a search for surface states (r2SCAN+rVV10) gives AgIn3P2Te2 [P-4m2] (remark: a narrow gap among heavy atoms, without spin-orbit coupling) a calculated energy depth to which empty surface states extend into the bandgap of 0.00 eV, a calculated energy by which filled surface states extend into the bandgap of 0.00 eV and a calculated energy range of the band gap covered by surface states of 0.00 eV.
r2SCAN+D4 predicts that Cl2Lu (0001) [P6_3/mmc] has an ionization potential of 4.40 eV.
r2SCAN+D4 gives Ra5Hg3Sb [Cmcm] a theoretical density of 8.05 g/cm^3, a decomposition energy ΔEd (compound minus competing phases) of 57 meV atom⁻¹ and a density of states at the Fermi level of 0.58 per eV per atom.
r²SCAN gives HfMo7N12 (101) [Cm] a surface energy σ of 1.90 J/m².
r2SCAN+rVV10 gives Ca3Se2Te (130) [Immm] a surface energy σ of 0.51 J/m².
r2SCAN+rVV10 predicts that CaLa4N3O2 [R-3m] has an E_f of -2.25 eV atom⁻¹.
r²SCAN gives GeRhTm (101) [Pnma] a surface energy σ of 1.32 J/m².
OFR2 predicts that W2Zn [Cmme] has a theoretical density of 15.82 g/cm^3 and a density of states at the Fermi level of 0.33 per eV per atom.
r2SCAN+U gives MnO4Ti [P4_2/m] a net spin moment of 0.00 μB/atom.
r²SCAN predicts that CoIr2 [P-3m1] has a B0 of 312 GPa.
r²SCAN predicts that CoCrO4Sc (110) [Imma] has an ionization potential of 3.94 eV.
r2SCAN+rVV10 gives Mg7Sc14Se4Te28Zr2 [Cmm2] a volume per atom of 30.6 Å^3/atom.
r²SCAN gives Nb7O20V [Immm] a Wulff-averaged surface energy of 0.62 J/m², a dominant facet family's share of the equilibrium crystal shape (ECS) area of 77 %, a flatness of the minimum-surface-energy crystal shape of 1.03, an elongation of the equilibrium crystal shape of 1.71, a sphericity of the equilibrium crystal shape of 0.79 and a ΔEf (5 nm particle) of -2.746 eV atom⁻¹.
r²SCAN predicts that Ga14La3Pb2 (001) [I4/mmm] has a work function Φ of 3.85 eV.
r²SCAN predicts that LaO3 [Cmcm] (remark: the magnetic order is undecided) has a net spin moment of 0.00 μB/atom.
PBEsol predicts that Al8NbMo3N16H8 [P63/mmc] has a shear modulus G of 52 GPa and a Young's modulus (Y) of 128 GPa.